{"formula": "Si: the Si(001) surface with 3 N and 2 O added, structure 3505df", "xc": "PBEsol", "net change in energy since the start [eV]": -0.61}